Task: estimate the r2SCAN molecular dynamics result for the oxygen recoil atom in HfO2 (monoclinic baddeleyite lattice (a < b < c, β = 99°), recoil atom with 3-fold Hf coordination, simulation box of 192 atoms at 0 K, initial velocity roughly 3° from [010] and 40° from the vector to a bonded neighbor, along a line passing 1.2 Å from the O atom 2.5 Å in front) (remark: this method missed its lab check in oxides; from the kinematics of one head-on collision with a free atom).
Answer: lowest H ion impact energy that can deliver the threshold recoil for any residual damage 96.8 eV, lowest He ion impact energy that can deliver the threshold recoil for any residual damage 33.7 eV, lowest B ion impact energy that can deliver the threshold recoil for any residual damage 22.4 eV, lowest F ion impact energy that can deliver the threshold recoil for any residual damage 21.8 eV, lowest Ar ion impact energy that can deliver the threshold recoil for any residual damage 26.4 eV and lowest As ion impact energy that can deliver the threshold recoil for any residual damage 37.2 eV

Q: What does r2SCAN molecular dynamics give for the gallium recoil atom in GaP (F-43m, No. 216) (PKA bonded to 4 P, 144-atom supercell, 0 K, recoil along [0.34 0.92 -1], 49° from the direction to a bonded neighbor, impact parameter 1.0 Å relative to the Ga atom 3.7 Å ahead) (remark: not checked against measurements; from the kinematics of one head-on collision with a free atom)?
A: The lowest H ion impact energy that can deliver the threshold recoil for any residual damage is 203 eV, the lowest He ion impact energy that can deliver the threshold recoil for any residual damage is 55.5 eV, the lowest B ion impact energy that can deliver the threshold recoil for any residual damage is 24.5 eV, the lowest F ion impact energy that can deliver the threshold recoil for any residual damage is 16.9 eV, the lowest Ar ion impact energy that can deliver the threshold recoil for any residual damage is 12.3 eV and the lowest As ion impact energy that can deliver the threshold recoil for any residual damage is 11.4 eV.